[a mean-field microkinetic model on rev-vdW-DF2 (worse than guessing on published processes)] thermal ALD of Ru on Ru(10-15) from Ru(C2H5)Cp(CO)2, then HCOOH, doses: 10 Pa for 2 s then 100 Pa for 10 s, with 5 s purges (remark: this model missed its lab check; every site acts as a step edge in the model; the precursor already loosens a ligand as it lands; the model has no sink for the precursor's carbon, so any that stays limits growth; self-limited growth): net areal density of Ru atoms added per cycle at 300 °C = 2.7 atoms/nm², net areal density of Ru atoms added per cycle at 400 °C = 3.2 atoms/nm²